Q: What does r²SCAN give for tetragonal BaScIn₂ (P4/mmm, tetragonal) (on the lattice of BaYIn2)?
A: The average DOS within approximately ±0.2 eV of the Fermi level is 0.760 states/eV per atom and the mean magnitude of the group velocity on the Fermi surface is 4.271 10⁵ m/s.

Task: estimate the r²SCAN+D3(BJ) result for BaCu2GeS3Se (P1) (-1% biaxial strain in the (100) plane).
Answer: strain-induced change in total energy 1.321 meV per atom and average of the two in-plane principal stresses (tension taken as positive) -0.935 GPa

Q: What does PET-OMAD-S (machine-learned potential) give for tetragonal Rh₅Pt (P4/mmm, tetragonal)?
A: The E_f is -0.01 eV per atom.

Task: estimate the r²SCAN result for triclinic Zn₃CdAl₄As₄O₄ (P1, triclinic).
Answer: conduction-band effective mass 0.16 m_0

Q: What does HSE06 give for rhombohedral Hf₂V₃Ni (R3̄m, rhombohedral)?
A: The lowest zone-center optical phonon frequency (negative if imaginary) is 116.2 cm⁻¹.

Q: What does PBEsol give for rhombohedral RbScIn₂I₆ (R3, rhombohedral)?
A: The directionally averaged hole effective mass (harmonic mean) is 0.723 m_0, the polycrystalline shear modulus in the Voigt-Reuss-Hill approximation is 2.15 GPa, the polycrystalline Young's modulus (Hill) is 6.11 GPa, the elastic modulus C11 is 16.53 GPa and the elastic modulus C12 is 14.51 GPa.

Q: What does LDA give for monoclinic BiInS₃ (P2₁/m, monoclinic)?
A: The mean atomic volume is 24.0 Å^3/atom.

Q: What does DD-RSH-CAM give for monoclinic Pb₃CdSe₄ (C2/m, monoclinic)?
A: The calculated electronic band gap is 1.18 eV.